First-principles data

A surface Ru atom (bonded to 6 Al and 4 Ru, and to O of the adsorbate; level with the adsorbate-free surface's top heavy atom) beside intact adsorbed Ti(OMe)4 on clean RuAl(110) slab (coverage 1.00 per nm²) was studied in r2SCAN+rVV10, where its smallest bonded Ru–Al distance equals 2.55 Å, its longest Ru–Al bond equals 2.64 Å, its min. Ru-Ru bond distance equals 2.97 Å, its max. Ru-Ru bond distance equals 3.10 Å and its interatomic distance of the Ru-O bond (substrate to adsorbate) equals 2.11 Å.